- indium monoselenide (InSe), nanosheet, two layers, turned 180°, Se over a hollow: PBE+D3(BJ) ionisation energy 5.60 eV
- WS2, sheet, two layers, parallel, S over W: PBE+D3(BJ) (remark: doubtful) ionisation energy 5.26 eV
- WSeTe, nanosheet, two layers, parallel, Te over Se: vdW-DF-C09 (remark: doubtful) ionisation energy 5.51 eV
- molybdenum diselenide (MoSe₂), nanosheet, two layers, turned 180°, Se over Se: PBE+SOC ionisation energy 5.25 eV
- tin disulfide (SnS₂), nanosheet, two layers, parallel, S over a deeper S: revPBE+D3 ionisation energy 6.65 eV
- hafnium diselenide (HfSe₂), nanosheet, two layers, parallel, Se over Se: DFT-LDA ionisation energy 5.55 eV
- molybdenum ditelluride (MoTe₂), nanosheet: HSE06 hybrid DFT ionisation energy 5.22 eV
- Bi₂Te₂Se, nanosheet, two layers, parallel, Te over Bi: PBE+D3(BJ) ionisation energy 5.10 eV